Computed values

At the HSE06 level, Rh on Si's site in 3C-SiC in F-43m (net spin 0 μB at charge +1 and 1 μB at charge 0) shows a (+/0) level relative to the valence band maximum of 1.68 eV and a (+/0) level's depth below the conduction band minimum of 0.55 eV.

According to DD-r²SCAN, a Vac$_{\mathrm{O}}$-Sc$_{\mathrm{Hf}}$ pair in ordered Hf$_{0.5}$Zr$_{0.5}$O$_{2}$ in Pc (on the O site with 2 Hf + 1 Zr neighbours at a mean 2.11 Å, net spin 1 μB at charge +2 and 0 μB at charge +1) (remark: the host itself traps this carrier about as well) has a (2+/+) level relative to the valence band maximum of 0.83 eV and a (2+/+) level's depth below the conduction band minimum of 5.50 eV.

According to HSE06 on r²SCAN geometries, interstitial Fe in amorphous HfO$_{2}$ (mean over cells' lowest sites) (remark: not checked against measurements; a learned potential made the glass; charge or spin leaves the guest in some cells; this method may prefer other sites) has a (+/0) level relative to the valence band maximum of 4.42 eV and a (0/-) level relative to the valence band maximum of 4.80 eV.

At the HSE06 level, a Te$_{\mathrm{Si}}$-Sn$_{\mathrm{Si}}$ pair in silicon (in its lowest form at each charge) shows a (+/0) level relative to the valence band maximum of 1.03 eV, a dε(+1/0)/dP, referenced to the VBM of -13 meV/GPa and a pressure coefficient of E$_{C}$ − ε(+1/0) of -5 meV/GPa.

According to HSE06, a N$_{\mathrm{i}}$ center in cubic ordered Mg$_{0.75}$Cd$_{0.25}$Te in P$\bar{4}$3m (an ordered alloy) (remark: a lower state may be missing; spin-orbit coupling matters here, and is left out; a charge may not be stable; the host's gap may be too narrow; this method missed its lab check) has a (2+/+) level relative to the valence band maximum of 0.14 eV, a (2+/+) level's depth below the conduction band minimum of 2.62 eV, a (-/3-) level relative to the valence band maximum of 2.65 eV and a (-/3-) level's depth below the conduction band minimum of 0.10 eV.

At the DD-r²SCAN level, Nb on Hf's site next to Sc on Hf's site in monoclinic HfO2 in P21/c (in its lowest form at each charge) (remark: not checked against measurements) shows a (+/0) level relative to the valence band maximum of 0.86 eV, a dε(+1/0)/dP, referenced to the VBM of -3 meV/GPa and a pressure coefficient of E$_{C}$ − ε(+1/0) of 11 meV/GPa.

At the r2SCAN level, a Vac$_{\mathrm{O}}$ center in wurtzite beryllia in P6$_{3}$mc (net spin 0 μB at charge 0 and 1 μB at charge -1) (remark: one charge is never the lowest (negative U); this method missed its lab check) shows a (0/-) level relative to the valence band maximum of 7.70 eV and a (0/-) level's depth below the conduction band minimum of 0.86 eV.

According to HSE06, a P$_{\mathrm{S}}$ center in stibnite antimony(III) sulfide in Pnma (on the 4c site with 3 Sb neighbours at a mean 2.72 Å) (remark: an unsure finite-size correction; not checked against measurements) has a (5+/-) level relative to the valence band maximum of 0.70 eV and a (5+/-) level's depth below the conduction band minimum of 1.14 eV.

According to HSE06, a Vac$_{\mathrm{Sb}}$-Be$_{\mathrm{Ga}}$ pair in gallium antimonide (in its lowest form at each charge) (remark: not checked against measurements) has a (2+/0) level relative to the valence band maximum of 0.11 eV, a dε(+2/0)/dP, referenced to the VBM of -131 meV/GPa and a pressure coefficient of E$_{C}$ − ε(+2/0) of 284 meV/GPa.

According to HISS, a P$_{\mathrm{Ge}}$-C$_{\mathrm{Ge}}$ pair in germanium (net spin 0 μB at charge +1 and 1 μB at charge 0) (remark: the pair isn't bound at some charges; this method missed its lab check) has a (+/0) level relative to the valence band maximum of 0.42 eV and a (+/0) level's depth below the conduction band minimum of 0.64 eV.

At the HSE06 level, Li on Mg's site next to Sc on Mg's site in MgO in Fm-3m (in its lowest form at each charge) (remark: not checked against measurements) shows a (+/0) level relative to the valence band maximum of 0.02 eV, a dε(+1/0)/dP, referenced to the VBM of -9 meV/GPa and a pressure coefficient of E$_{C}$ − ε(+1/0) of 74 meV/GPa.

At the r²SCAN+rVV10 level, an adatom of Al on free-standing monolayer GeS (puckered) (remark: the same atoms are lower as another defect; such values missed their lab check) shows a (+/0) level relative to the valence band maximum of 1.21 eV, a (+/0) level's depth below the conduction band minimum of 0.77 eV, a CTL (+1/0) w.r.t. vacuum of -4.12 eV, a (0/-) level relative to the valence band maximum of 1.45 eV, a (0/-) level's depth below the conduction band minimum of 0.53 eV and a CTL (0/-1) w.r.t. vacuum of -3.89 eV.